| compound | symmetry | theory | result |
|---|---|---|---|
| Ru₂AlSn | P4/mmm | DFT (r2SCAN) | size of the Al NMR quadrupolar coupling C_Q 1.89 MHz; highest zero-field quadrupole resonance frequency of the Al nuclei 0.567 MHz; V_zz(Sn) 3.09 ×10²¹ V/m²; EFG asymmetry (Sn) 0.00 |
| C3H10Cu2N14 | P-1 | r2SCAN+rVV10 shifted to the HSE06 gap | index of refraction at 48° to the a-axis for a wavelength of 589 nm 1.67; RI at 589 nm (19° from the c axis) 2.09; index of refraction at 42° to the a-axis for a wavelength of 589 nm 2.19 |
| L12 TiZn3 | Pm-3m | DFT (r2SCAN) | V_zz(Ti) 0.00 ×10²¹ V/m²; V_zz(Zn) 4.19 ×10²¹ V/m²; EFG asymmetry (Zn) 0.00; size of the Zn NMR quadrupolar coupling C_Q 12.4 MHz; highest zero-field quadrupole resonance frequency of the Zn nuclei 3.71 MHz |
| AgCuVO₄ | Pnma | DFT (r2SCAN) | incompressibility 97 GPa |
| FeZr₄S₈ | C2/m | DFT (r2SCAN) | iron 3d occupation number per atom 6.5; band center ε_3d − E_F of occupied Fe states -3.04 eV; zirconium 4d occupation number per atom 2.7; sulfur 3p occupation number per atom 4.6; band center ε_3p − E_F of occupied S states -4.07 eV |
| PtPBr₂ | Cm | r2SCAN+rVV10 | ΔE_f -0.5 eV atom⁻¹ |
| ordered Sc₃As₀.₅P₁.₅ | P2₁/m | DFT (r2SCAN) | partial DOS of Sc 3d states at E_F per eV and Sc atom 0.87; partial DOS of As 4s states at E_F per eV and As atom 0.005; partial DOS of As 4p states at E_F per eV and As atom 0.037; partial DOS of P 3p states at E_F per eV and P atom 0.046 |
| TaNi₈ | I4/mmm | DFT (r2SCAN) | ΔE_f -0.1 eV atom⁻¹ |
| CaAgRuF₆ | P4₂nm | r2SCAN shifted to the HSE06 gap | calculated absorption onset relative to the band gap 0.09 eV; lowest photon energy with direct absorption coefficient α_dir ≥ 10 μm⁻¹ 4.60 eV; α at 589 nm (direct transitions only) 0.00 per μm; theoretical maximum power conversion efficiency of a 0.5 μm thick solar cell from direct absorption 1.5 % |
| LaRhSb2 | P4/nmm | r2SCAN+rVV10 | nearest-neighbour Rh–Sb distance 2.63 Å; nearest-neighbour Sb–Sb distance 3.11 Å; nearest-neighbour La–Sb distance 3.32 Å |
| Ce₂U₂O₇ | Fd-3m | r2SCAN+U | cerium site moment 0.94 μ_B; uranium site moment 1.64 μ_B |
| Mg₃TiIr₂ | Fd-3m | DFT (r2SCAN) | incompressibility 113 GPa |
| La₂MgPt₂ | P4/mbm | DFT (r2SCAN) | mean net atomic charge of La from Bader analysis 1.45 e; mean net atomic charge of Mg from Bader analysis 0.92 e; mean net atomic charge of Pt from Bader analysis -1.91 e |
| CeFe(PO4)2 | P-3 | r2SCAN+U | magnetization M 0.0 μB/atom |
| YbNiGa | Pnma | DFT (r2SCAN) | V_zz(Ni) 3.08 ×10²¹ V/m²; EFG asymmetry (Ni) 0.38; size of the Ni NMR quadrupolar coupling C_Q 12.1 MHz; highest zero-field quadrupole resonance frequency of the Ni nuclei 6.18 MHz; V_zz(Ga) 3.95 ×10²¹ V/m²; EFG asymmetry (Ga) 0.69 |
| FePt₂Sn₄ | R-3m | DFT (r2SCAN) | magnetization M 0.0 μB/atom |